Simulation summary

- pristine W(110), inhibitor layer of benzenethiol (bound by PhSH → C6H5S* + ½ H2), supercell area of 1.48 nm²: RPBE//r²SCAN+rVV10 (remark: r2SCAN+rVV10 missed its lab check on layers' densities and losses) reaction energy per added molecule (from 0 to 0.7 per nm²) -2.42 eV
- Ru(0001)-(1×1)-H with H in fcc sites, reaction MoF6 → MoF5* + F*, supercell area of 1.01 nm²: optB88-vdW//r²SCAN+rVV10 (remark: not checked against measurements) reaction energy (from the separated reactants to the adsorbed products) 1.01 eV
- a-HfO₂ (6.7 OH/nm²), methoxo(methyl)bis(methylcyclopentadienyl)hafnium adsorbed on a full inhibitor layer of ethanol (bound by EtOH + OH* → C2H5O* + H2O; 5.9 per nm²), supercell area of 1.19 nm²: ωB97M-V//r²SCAN+rVV10 (remark: not checked against measurements; one patch of a glass that a learned potential made) molecular adsorption energy (negative if bound) -1.02 eV
- a-SiO₂ (4.1 OH/nm²), dicarbonyl(cyclopentadienyl)(ethyl)ruthenium adsorbed on a full inhibitor layer of acetic acid (bound by AcOH + OH* → C2H3O2* + H2O; 3.4 per nm²), less one molecule per cell,, 1.45 nm² supercell, gas pressure 10 Pa: transition-state theory on ωB97M-V//r²SCAN+rVV10 (remark: not checked against measurements; one patch of a glass that a learned potential made; the slab has a lower form; with estimated vibrations) log10 of the equilibrium fractional coverage by the intact molecule, ignoring reactions (250 °C) -7.2
- pristine Cu(100), reaction [C4H9S]* + HfCl4 → Cl* + [C4H9S]HfCl3 at a full inhibitor layer of butanethiol (bound by BuSH → C4H9S* + ½ H2; 5.9 per nm²), less one molecule per cell,, 1.01 nm² supercell, gas pressure 10 Pa: transition-state theory on r²SCAN+rVV10 (remark: not checked against measurements; from a constrained structure, not a true saddle; the reference layer relaxed to a lower form; the top may be a constrained point on the way into the layer; with estimated vibrations) log10 of the net rate per site in s⁻¹, ignoring competing reactions (150 °C) -3.4, log10 of the net rate per site in s⁻¹, ignoring competing reactions (250 °C) -2.6, log10 of the net rate per site in s⁻¹, ignoring competing reactions (350 °C) -2.1
- clean (100) surface of TiN, reaction ZrCp(NMe2)3 → C11H22N3Zr* + H* (by C-H scission, with the H going to the surface's N; ZrCp(NMe2)3 = (cyclopentadienyl)tris(dimethylamido)zirconium), 1.16 nm² supercell, gas pressure 10 Pa: transition-state theory on rev-vdW-DF2//r²SCAN+rVV10 (remark: this method missed its lab check on sticking probabilities; crowded by its periodic images; the product can fall back, so it assumes a further step that takes 1 s; with estimated vibrations) log10 of the net rate per site in s⁻¹, ignoring competing reactions (150 °C) -11.1, log10 of the net rate per site in s⁻¹, ignoring competing reactions (250 °C) -10.5, log10 of the net rate per site in s⁻¹, ignoring competing reactions (350 °C) -11.7, log10 of the net rate per site in s⁻¹, ignoring competing reactions (450 °C) -12.6
- clean (110) surface of NiAl, reaction Ru(dmbd)(CO)3 → C9H9O3Ru* + H* (by C-H scission; Ru(dmbd)(CO)3 = tricarbonyl(2,3-dimethylbutadiene)ruthenium), 0.92 nm² supercell, gas pressure 10 Pa: transition-state theory on rev-vdW-DF2//r²SCAN+rVV10 (remark: this method missed its lab check on sticking probabilities; other bonds change too; the adsorbed molecule has a nearly broken bond; with estimated vibrations) log10 of the rate constant of the reaction from the adsorbed state in s⁻¹ (250 °C) 3.0